Computed values

B-doped silica glass with B/Si = 4/15 (simulated as Si30B8O72), reaction B-O + HF → B-F + H-O of one molecule with one B-O bond, for one 1.37 Å B–O bond chosen for a low-energy transition state, attacked B bonded to 3 O, leaving O bonded to 1 B and 1 Si with a bond angle of 124° by rev-vdW-DF2 on r2SCAN+rVV10 geometries (remark: barely checked against measurements; the glass is a bond-switching model; probably about 0.2 eV too low, to judge by coupled cluster on molecules) => TS energy (relative to the isolated molecule and bare glass) 0.34 eV, activation energy Ea from the lowest-energy pre-reaction state at the bond 0.82 eV